First-principles data

1. LiAlSiTe4(001) [Pm], another cut: r2SCAN meta-GGA (remark: may be polar) surface energy 0.3 J/m2
2. CsIn5Te8 [P2], (001) surface: r²SCAN+rVV10 (remark: may be polar) surface energy 0.3 J/m2
3. PtWO4(101) [Pnma]: r²SCAN+U surface energy 0.4 J/m2
4. Ta4O(110) [C2/m]: DFT (PBEsol) surface energy 2.0 J/m2
5. CaPt2Si2(100) [I4/mmm]: r2SCAN meta-GGA surface energy 1.1 J/m2
6. K2CuHgSiAs3(110) [Pm]: r²SCAN+rVV10 surface energy 0.4 J/m2
7. cubic perovskite strontium molybdate(IV), (100) surface: r2SCAN meta-GGA surface energy 1.3 J/m2
8. yttrium oxyfluoride(011) [C2/c]: r2SCAN meta-GGA surface energy 0.9 J/m2
9. K5InSe4(100) [P21/m]: r²SCAN+rVV10 surface energy 0.3 J/m2
10. zinc iodide(100) [Ibam]: r²SCAN+rVV10 surface energy 0.1 J/m2
11. BaAu2Ge2 [I4/mmm], (103) surface: r2SCAN meta-GGA surface energy 0.6 J/m2
12. SrCaOs6Pt2Sb24(11-20) [R-3]: r2SCAN meta-GGA (remark: may be polar) surface energy 1.1 J/m2
13. dichromium carbide(110) [Pbcn]: r2SCAN meta-GGA surface energy 2.6 J/m2
14. Sc7Hf2TaN10(010) [P2/m]: r2SCAN meta-GGA surface energy 1.5 J/m2
15. NiTi2O5(023) [Cmcm]: r²SCAN+U surface energy 0.9 J/m2
16. LiNiAl2(110) [Fm-3m], no spin: r2SCAN meta-GGA surface energy 1.3 J/m2
17. Zn2Mo3O8(10-12) [P63mc]: r2SCAN meta-GGA (remark: may be polar) surface energy 1.4 J/m2
18. Fe2CoNi(110) [Pmmm]: r2SCAN meta-GGA surface energy 2.1 J/m2
19. Cs3LiMgSe2I2(001) [I-4m2]: r²SCAN+rVV10 (remark: may be polar) surface energy 1.0 J/m2
20. Er3Ru4Al12 [P63/mmc], (10-10) surface: r2SCAN meta-GGA surface energy 1.6 J/m2
21. HfIrSn [F-43m], (100) surface: r2SCAN meta-GGA surface energy 1.7 J/m2
22. Ti4GeB2N2(0001) [P-6m2]: r2SCAN meta-GGA surface energy 2.3 J/m2
23. mercury sulfide(011) [Pnma]: r²SCAN+D4 surface energy 0.3 J/m2
24. SbAs3O6(105) [Pc]: r2SCAN meta-GGA (remark: may be polar) surface energy 0.3 J/m2
25. KCu4Te2S(101) [P4/mmm]: DFT (PBEsol) surface energy 0.2 J/m2
26. Ra2Pb(010) [Pnma]: r2SCAN meta-GGA surface energy 0.5 J/m2
27. RbCuS(11-22) [P63/mmc]: r2SCAN meta-GGA surface energy 0.2 J/m2
28. Mg2RhAg(110) [Fm-3m]: DFT (PBEsol) surface energy 1.2 J/m2
29. PdBi [P63/mmc], (10-10) surface: r2SCAN meta-GGA surface energy 0.7 J/m2
30. cristobalite-like boron phosphate(100): r²SCAN+rVV10 surface energy 1.0 J/m2
31. Ba9La2Ti12O36(10-10) [P3m1]: r2SCAN meta-GGA surface energy 1.0 J/m2
32. (SF3)(BF4) [P-4], (211) surface: r²SCAN+rVV10 surface energy 0.1 J/m2